Simulation summary

| Crystal | Case | Theory | Remark | Chemisorption or physisorption energy (negative if bound) [eV] |
|---|---|---|---|---|
| O2 adsorbed on the (10-15) surface of Ru precovered with 1.2 chd per nm² | 1.69 nm² cell, chd: 1,3-cyclohexadiene | optB88-vdW//rev-vdW-DF2 | the same calculation in rev-vdW-DF2 missed its lab check on clean surfaces; an adsorbed state may be short-lived; it may split as it lands | -2.71 |